formula & symmetry & system & experiment & theory & remark & highest Γ-point phonon frequency [cm⁻¹] \\
\hline
rutile TiO2 & P42/mnm & +5.4% shear strain between [110] and [001] & unstrained TiO2 (rutile, P42/mnm): highest zone-centre phonon = 826 cm⁻¹ (B2g, highest Raman-active mode) & GFN1-xTB (tight binding) & without LO-TO splitting & 674 \\